DFT results

gas-phase abstraction Ni(acac)2 + H → Ni(CH3C(O)CHC(CH2)O)(acac) + H2, acac: acetylacetonate
functional: PW6B95-D3(BJ)//ωB97X-D3(BJ)
remark: the same calculation in ωB97M-V missed its lab check on transition metals' reaction enthalpies; a ground state's spin is unsure
reaction enthalpy at 298 K: -45.0 kJ/mol

gas-phase reaction RhI3 + H2 → RhHI2 + HI
functional: ωB97M-V//PBE0-D3(BJ)
remark: not checked against measurements; a ground state's spin is unsure
reaction enthalpy at 298 K: 38.6 kJ/mol
Gibbs energy of reaction at 298 K and 1 bar: 27 kJ/mol
Gibbs energy of reaction at 500 K and 1 bar: 17 kJ/mol
Gibbs energy of reaction at 700 K and 1 bar: 8 kJ/mol